Computed values

With r2SCAN meta-GGA, we obtain for Sb substituting for Se (site 2 of 4) in AgBSe2 (P1) (1 in 16) (remark: doubtful: differences from other cells or methods may come from unequal k-meshes, smearings or other settings) a largest atomic spin magnetic moment of 0.286 μB. Calculations on monoclinic MnN4H8Cl2 (C2/m, no. 12) with LDA+U yield a largest atomic spin magnetic moment of 4.590 μB.